Simulation summary

Y$_5$PtS$_4$ (yttrium platinum sulfide) in I4/mmm, No. 139, (100) surface plane, thickness t = 3.9 Å by DFT-PBEsol => work function 3.2 eV
Ti2NiAl3 in P63/mmc, (10-10) surface, 8.8 Å film by DFT (r2SCAN) (remark: doubtful) => work function 4.1 eV
Sr-Mg-Ti-Pt compound SrMgTiPt$_2$ in I$\bar{4}$m2, No. 119, (100) surface plane, thickness t = 4.3 Å by DFT (r2SCAN) => work function 3.1 eV
Co-Pd-Al compound CoPd$_2$Al$_3$ in P4/mmm, No. 123, (110) surface plane, thickness t = 8.2 Å by N12 => work function 4.6 eV
Ti-Cu compound TiCu$_2$ in P6/mmm, No. 191, (10$\bar{1}$0) surface plane, thickness t = 14.5 Å by mTASK => work function 4.5 eV
Mo-Co-Ga compound MoCoGa in F$\bar{4}$3m, No. 216, (110) surface plane, thickness t = 11.8 Å by WC => work function 4.5 eV
Ir-Cu-Zn compound Ir$_3$CuZn$_4$ in I4/mmm, No. 139, (100) surface plane, thickness t = 10.5 Å by hybrid DFT (HSE06) => work function 4.9 eV
Nb-Co compound Nb$_2$Co in I4/mcm, No. 140, (101) surface plane, thickness t = 9.6 Å by DFT-PBEsol => work function 4.2 eV
Ni-Pt-Bi compound NiPtBi$_2$ in P$\bar{3}$m1, No. 164, (11$\bar{2}$0) surface plane, thickness t = 10.7 Å by mBEEF => work function 4.5 eV
InAuZrTe$_3$ (indium gold zirconium telluride) in P2$_1$/m, No. 11, (010) surface plane, thickness t = 6.1 Å by HISS => work function 5.0 eV
Ti-Pd-In-Bi compound Ti$_2$Pd$_2$InBi in I$\bar{4}$2d, No. 122, (110) surface plane, thickness t = 8.8 Å by DFT (r2SCAN) => work function 4.0 eV
Zr$_2$MoGe$_6$ (zirconium molybdenum germanide) in C222, No. 21, (001) surface plane, thickness t = 20.6 Å by HSEsol => work function 3.6 eV
Cr$_2$AlC (chromium aluminum carbide) in R$\bar{3}$m, No. 166, (11$\bar{2}$0) surface plane, thickness t = 7.0 Å by hybrid DFT (HSE06) (remark: doubtful) => work function 4.0 eV
RhSb (rhodium antimonide) in Pnma, No. 62, (001) surface plane, thickness t = 6.3 Å by hybrid DFT (HSE06) (remark: doubtful) => work function 4.7 eV
Ti-Ta-Ir compound Ti$_2$TaIr, (110) slab, thickness ≈ 9 Å, Co substituted for the outermost Ir by DFT (r2SCAN) => work function 4.2 eV
MgY$_2$Se$_3$ (magnesium yttrium selenide), (001) slab, around 9 Å in thickness, indices relative to the ordered structure's axes by SG4 => work function 2.3 eV